{"formula": "VHgCdO4", "sg": "Cm", "xc": "r2SCAN", "density [g/cm3]": 7.464, "average nearest-neighbor distance [Å]": 1.912, "length of lattice vector a [Å]": 11.96, "b-axis lattice constant [Å]": 3.126, "lattice constant c [Å]": 5.511, "β (conventional cell) [°]": 112.4}
{"formula": "Zn2Nb3", "sg": "I4/mmm", "xc": "r2SCAN", "density [g/cm3]": 8.115, "average nearest-neighbor distance [Å]": 2.765, "length of lattice vector a [Å]": 3.355, "lattice constant c [Å]": 14.88, "mean bond length between the Zn site and its 14 nearest neighbours [Å]": 2.983}
{"formula": "W3Al5", "sg": "Pmmm", "xc": "r2SCAN", "density [g/cm3]": 9.474, "average nearest-neighbor distance [Å]": 2.667, "length of lattice vector a [Å]": 3.507, "b-axis lattice constant [Å]": 4.222, "lattice constant c [Å]": 8.127, "mean bond length between the W site and its 12 nearest neighbours [Å]": 2.790}
{"formula": "VMo2AlN4", "sg": "P3m1", "xc": "r2SCAN", "density [g/cm3]": 6.014, "average nearest-neighbor distance [Å]": 1.894, "length of lattice vector a [Å]": 3.130, "lattice constant c [Å]": 10.60, "mean bond length between the V site and its 4 nearest neighbours [Å]": 1.875}